Computed values

Q: What does PBEsol give for Cd4TeSe3 [P-43m]?
A: The speed of sound (shear waves, polycrystal) is 1.606 km s⁻¹ and the θD from the mean sound velocity is 174.0 K.

Task: estimate the PBE result for the (110) surface of In [I4/mmm] (12.2 Å film).
Answer: surface energy σ 0.33 J/m^2
Measurements on In (I4/mmm) find a mean surface energy of 0.674 J/m² (high temperature, near melting point).

Task: estimate the PBE+D3(BJ) result for Sn incorporated on the Ga sublattice (site 2 of 4) in ordered GaSe0.75S0.25 [P3m1, no. 156] (1-in-16 replacement) (remark: doubtful).
Answer: total spin moment ms of the cell 0.221 Bohr magnetons and maximum site-projected spin moment 0.015 Bohr magnetons

Task: estimate the HSE06 result for the (010) surface of TaVO5 [P21/m] (9.3 Å film).
Answer: computed lowest direct bandgap 2.641 eV

Q: What does HSEsol give for the (110) surface of CuTlSe2 [I-42d] (4.1 Å film)?
A: The computed lowest direct bandgap is 0.903 eV.

Task: estimate the r2SCAN+D3(BJ)+SOC result for Ge substituting for Al in TiNbRu4Al2 [R-3m] (1 in 8) (remark: doubtful).
Answer: near-Fermi-level density of states (DOS, window half-width ≈ 0.4 eV) 0.361 states/eV per atom

Task: estimate the LDA result for the (10-10) surface of sudburyite (PdSb) [P63/mmc] (3.5 Å film).
Answer: near-Fermi-level density of states (DOS, window half-width ≈ 0.2 eV) 0.749 states/eV per atom

Q: What does PBE+D3 give for a neutral vacant Al site (site 3 of 5) in GaAl5P6 [P3m1, no. 156] (36-atom cell, chemical potentials of the pure elements) (remark: doubtful: it includes the strain energy of another functional's geometry)?
A: The formation energy E_f is 5.14 eV.

Task: estimate the PBE+D3(BJ) result for ordered InTe0.5Se0.5 [R3m, no. 160].
Answer: a-axis lattice constant 4.189 angstrom, lattice constant c 50.74 angstrom, density 5.636 g/cc, mean nearest-neighbour distance 2.755 angstrom and average interlayer distance d 8.457 angstrom

Task: estimate the PBEsol result for a (11-20) slab of wurtzite ZnTe [P63mc, no. 186] (film 8.5 angstroms in thickness).
Answer: mean nearest-neighbour distance 2.582 angstrom, z_max − z_min of the slab's atomic positions 6.827 angstrom and shortest nearest-neighbor distance 2.563 angstrom

Q: What does rev-vdW-DF2 give for a (001) slab of PtGe4 [P4/nbm, no. 125] (film 9.7 angstroms in thickness)?
A: The surface energy σ is 0.62 J/m^2.

Task: estimate the PBEsol result for Pd incorporated on the Ni sublattice in HfNiSi2 [Pmn21, no. 31] (25% Pd-doped).
Answer: a-axis lattice constant 3.881 angstrom, cell length b 5.668 angstrom, lattice constant c 5.148 angstrom, average nearest-neighbor distance at the 7-coordinate dopant site 2.517 angstrom and ΔV_atom/V_atom 2.649 %

Task: estimate the PBEsol result for a (100) surface slab of AlCu (thickness of about 11 Å, with substitution of the outermost Al by Sn).
Answer: mean nearest-neighbour distance 2.523 angstrom, thickness between the outermost atoms 10.82 angstrom and distance from a substituted site to the nearest host atom in the film 2.623 angstrom

Q: What does LDA (VWN) give for a (010) slab of NbWSi4 [P21/m, no. 11] (film 9.1 angstroms in thickness) (remark: doubtful: it includes the strain energy of another functional's geometry)?
A: The surface energy σ is 2.44 J/m^2.

Task: estimate the PBEsol result for the (001) surface of Na2CdSnS4 [I-42m] (6.6 Å film).
Answer: electron affinity (EA) 5.78 eV

Task: estimate the r2SCAN+rVV10 result for MoReS4 [C2/m] (remark: doubtful: it includes the strain energy of another functional's geometry).
Answer: formation energy from the elements -0.73 eV atom⁻¹

Q: What does PBE give for a (001) slab of C54 TiSi2 [Fddd, no. 70] (film 6.4 angstroms in thickness)?
A: The mean nearest-neighbour distance is 2.540 angstrom, the z_max − z_min of the slab's atomic positions is 4.315 angstrom and the shortest nearest-neighbor distance is 2.517 angstrom.

Q: What does PBEsol give for Si substituting for Ga in a sheet of GaS (1 in 18)?
A: The a-axis lattice constant is 3.565 angstrom, the thickness between the outermost atoms is 4.668 angstrom, the average nearest-neighbor distance at the 4-coordinate dopant site is 2.248 angstrom and the relative change in area per atom is -0.180 %.

Task: estimate the PBE result for a (010) slab of B3AlP2As2 [Cm, no. 8] (film 8.5 angstroms in thickness).
Answer: computed band-gap energy 0.40 eV

Task: estimate the SCAN result for As incorporated on the Ge sublattice in ordered Ge0.125Si0.875 [Amm2, no. 38] (1-in-4 replacement).
Answer: computed widest band gap in the vicinity of the Fermi level 0.595 eV and computed ε(lowest unoccupied) − ε(highest occupied) 0.000 eV

Q: What does PBE+D3(BJ) give for a sheet of InSe [R3m] (3 layers)?
A: The E_vac − E_VBM is 5.48 eV.

Q: What does HSEsol give for Na2CeYSe4 [C2/m, no. 12]?
A: The magnetization M is 0.12 Bohr magnetons per atom.

Task: estimate the LAK result for a (11-20) slab of ordered Mg0.8Cd0.2Se [R3m, no. 160] (film 8.5 angstroms in thickness).
Answer: E_vac − E_VBM 6.42 eV

Task: estimate the EAM (force field) result for L12 CuPt3 [Pm-3m, no. 221].
Answer: θD from the mean sound velocity 275.3 K

Task: estimate the SevenNet-0 (machine-learned potential) result for a neutral vacant As site (site 2 of 3) in Al6PAs3Sb2 [Pmm2, no. 25] (24-atom cell, chemical potentials of the pure elements).
Answer: formation energy E_f 3.02 eV

Task: estimate the HSE06@PBE result for Se incorporated on the S sublattice in demicheleite-(Br) (BiSBr) (1-in-8 replacement).
Answer: computed widest band gap in the vicinity of the Fermi level 2.540 eV and computed ε(lowest unoccupied) − ε(highest occupied) 2.540 eV
When undoped BiSBr (SbSI type, Pnma) is measured, the band gap is 1.88 eV.

Task: estimate the vdW-DF2 result for a (0001) slab of C40 TaSi2 [P6422, no. 181] (film 8.7 angstroms in thickness).
Answer: electron work function 4.16 eV
Measurements on TaSi2 (P6222) find a work function of 4.71 eV (298 K).

Task: estimate the BLYP result for TiNbO4 [I-4m2, no. 119].
Answer: magnetization M 0.09 Bohr magnetons per atom

Task: estimate the PBE result for HfZrTiGeO8 [I-4, no. 82].
Answer: CBM effective mass 2.61 m_0

Task: estimate the LDA result for a (100) slab of epsilon-Cu3Sn [Pmmn, no. 59] (film 6.4 angstroms in thickness).
Answer: near-Fermi-level density of states (DOS, window half-width ≈ 0.2 eV) 0.378 states/eV per atom

Q: What does PBEsol give for Mo incorporated on the vanadium sublattice in half-Heusler VCoSb (1-in-8 replacement)?
A: The near-Fermi-level density of states (DOS, window half-width ≈ 0.4 eV) is 1.046 states/eV per atom, the near-EF spin polarization is 79.72 %, the total spin moment ms of the cell is 8.995 Bohr magnetons and the maximum site-projected spin moment is 1.305 Bohr magnetons.

Q: What does SCAN give for CsNaF3 [Pm-3m, no. 221]?
A: The cell volume per atom is 17.2 Å3/atom.